Calculated properties

crystal; space group; case; method; remark; result
SnSi3; P-6m2; -; GGA-PBEsol; -; "min. optical phonon freq. at Γ (imag. as negative) 46.99 cm-1; lattice thermal conductivity perpendicular to the c axis at 300 K 38.70 W/m-K"
AgTlS; P4/nmm; -; r2SCAN+rVV10; -; min. optical phonon freq. at Γ (imag. as negative) 37.03 cm-1
AgInSTe; Cc; -; HSE; -; min. optical phonon freq. at Γ (imag. as negative) 34.59 cm-1
Pb3SnS4; R-3m; 4 GPa; LDA; -; min. optical phonon freq. at Γ (imag. as negative) 48.84 cm-1
MgCdGe2As4; I-4; -; PET-OMat-S (machine-learned potential); -; min. optical phonon freq. at Γ (imag. as negative) 50.82 cm-1
PbZn3TeSSe2; Cm; -; r²SCAN; -; "min. optical phonon freq. at Γ (imag. as negative) 54.60 cm-1; average ε_∞ 7.872; directionally averaged long-wavelength refractive index 2.806"
Zr4IrCu; Cmmm; -; r²SCAN; -; min. optical phonon freq. at Γ (imag. as negative) 65.24 cm-1
MnRu2Sn; Fm-3m; -; GGA-PBEsol; not the ground state; min. optical phonon freq. at Γ (imag. as negative) 181.9 cm-1
Mg2Zr2Au2AgZn; P-4m2; -; PET-MAD-S 1.6 (machine-learned potential); -; min. optical phonon freq. at Γ (imag. as negative) 23.13 cm-1
AgCuBi; C2/m; -; HSE; -; min. optical phonon freq. at Γ (imag. as negative) 41.49 cm-1
Rb4NbO4; C2/m; -; GGA-PBEsol; -; min. optical phonon freq. at Γ (imag. as negative) -190.6 cm-1
K2Ba2BiSb; P-4m2; under biaxial strain of -0.75% in the (100) plane; r²SCAN; -; "min. optical phonon freq. at Γ (imag. as negative) 29.48 cm-1; average ε_∞ 5.789; directionally averaged long-wavelength refractive index 2.406"
B2Cl3I3; P-6; -; r2SCAN+D3(BJ); -; min. optical phonon freq. at Γ (imag. as negative) 30.17 cm-1
LaHS2; P21/m; -1% uniaxial strain parallel to [100]; HISS; -; min. optical phonon freq. at Γ (imag. as negative) 71.25 cm-1
BaInPdCd; R3m; -; HSEsol; -; min. optical phonon freq. at Γ (imag. as negative) 62.01 cm-1
Zr2WAu; Fm-3m; -; EAM (force field); -; min. optical phonon freq. at Γ (imag. as negative) 93.56 cm-1
CsAgAlF6; C2; -; HSE; -; min. optical phonon freq. at Γ (imag. as negative) -42.60 cm-1
AgCu2AsSe4; I-42m; -; PET-MAD-S 1.6 (machine-learned potential); -; "min. optical phonon freq. at Γ (imag. as negative) 29.35 cm-1; mean phonon thermal conductivity κ_ph at a temperature of 300 K 1.325 W/m-K; lattice thermal conductivity perpendicular to the c axis at 300 K 1.407 W/m-K; κ_ph ∥ c at 300 K 1.160 W/m-K; direction-averaged lattice contribution to the thermal conductivity at 300 K with every element isotopically pure 1.328 W/m-K"
V3C2N; Immm; under biaxial strain of +1% in the (001) plane; GFN1-xTB (tight binding); -; min. optical phonon freq. at Γ (imag. as negative) 164.2 cm-1
Rb2TlInO4; P2/m; under biaxial strain of +1% in the (010) plane; GGA-PBEsol; -; "min. optical phonon freq. at Γ (imag. as negative) 69.61 cm-1; average ε_∞ 4.676; directionally averaged long-wavelength refractive index 2.163"
Sc4As3Se; Cmmm; -; GGA-PBEsol; -; "min. optical phonon freq. at Γ (imag. as negative) 104.2 cm-1; electron-phonon coupling constant λ 0.183; 300 K electron mean free path 14.01 nm"
CdZn4O2Te3; R3m; -; r²SCAN; -; min. optical phonon freq. at Γ (imag. as negative) -144.6 cm-1
Z phase (TaCrN); -; under biaxial strain of +1% in the (100) plane; GGA-PBEsol; -; min. optical phonon freq. at Γ (imag. as negative) 106.2 cm-1
LuPt2Si2; I4/mmm; -; HSE; -; min. optical phonon freq. at Γ (imag. as negative) 52.06 cm-1